Computed values

monoclinic LiBeSc5V2N8 in No. 10, (001) face by r2SCAN meta-GGA -> ionization energy 2.35 eV
Cu2Co2Pd12S7 in P-43m by r2SCAN meta-GGA (remark: the magnetic order is undecided) -> net moment 0.00 μB/atom
cubic TiNb3N4 in No. 221 by PBEsol+DMFT at 600 K with a fixed double counting, paramagnetic -> paramagnet's gap by DMFT 0.0 eV, mass enhancement by DMFT 1.14, electronic heat capacity coefficient γ by DMFT, per formula unit 10.1 mJ/(mol K²), largest instantaneous local moment along one axis by DMFT 1.59 μB, paramagnet's largest lasting local moment along one axis by DMFT 0.11 μB
rhombohedral Li2NiSc2O5 in No. 160 by r2SCAN meta-GGA -> bulk modulus 122 GPa
Sc3InSe6 in C2/c by r²SCAN+rVV10 -> net moment 0.00 μB/atom
tetragonal La5Cu4GaAl15 in No. 79 by r2SCAN meta-GGA -> shear modulus 55 GPa, Young's modulus 136 GPa
triclinic BaFe2O3(OH)2·7H2O in No. 2 by r²SCAN+U+rVV10 -> largest atomic moment 3.70 μB, magnetisation 0.00 T, lead of parallel spins over the best other order -237 meV per magnetic atom
hexagonal Li5N in No. 191 by r2SCAN meta-GGA -> energy of formation -0.22 eV/atom